- tetragonal Au5Ba2Ga [I4mm, tetragonal]: r2SCAN wavelength of the reflectance dip 630 nm, reflectivity at the dip 52 %
- tetragonal Au2BaO8Sr4 [I4/mmm, tetragonal]: r2SCAN + spin-orbit coupling hole-band spin splitting 0.00 meV, valence-band spin-splitting strength αv 0.00 eV Å, spin-orbit-induced spin splitting in the conduction band 0.00 meV, linear spin-splitting coefficient of the conduction band 0.00 eV Å